First-principles data

## HfO2 (Pca21, #29), O_i, charge -1, spin 1/2, about C1 symmetry, nucleus: O with 3 Hf at 2.05 to 2.14 Å, 2.48 Å from the atom with the most spin
PBEsol on HSE06 geometries results
remark: this charge is never the stable one; the electron may be partly the host's own
¹⁷O A_iso: -4.68 MHz
electron–nuclear dipolar coupling constant T for ¹⁷O (A∥ = A_iso + 2T): -6.92 MHz
CQ(¹⁷O): 1.54 MHz
∫(ρ↑ − ρ↓) dV over the atom's Voronoi cell: 0.042 electrons

## glassy GeS2, reaction S-S + HF → S-F + H-S of one molecule with one S-S bond, at one 2.05 Å bond picked for a low transition state and as typical, with the attacked S bonded to 1 S and 1 Ge, and the leaving S to 1 S and 1 Ge at an angle of 100° to the bond
r2SCAN+rVV10 results
remark: not checked against measurements; a learned potential made the glass
energy of the unreacted molecule adjacent to the bond vs. the isolated molecule and guest-free glass: -0.39 eV